Calculated properties

compound & functional & minimum adsorbate–surface Al–Zr distance [Å] & shortest bond between an Al atom of the adsorbate and an Al atom of the surface [Å] & minimum adsorbate–surface Br–Al distance [Å] & largest Al-Br bond length inside the adsorbate [Å] \\
\hline
adsorbed AlBr$_2$ on the Al-terminated ZrAl$_3$(110) slab in the D0₂₃ structure & rev-vdW-DF2 & 2.70 & 2.93 & 2.80 & 2.41 \\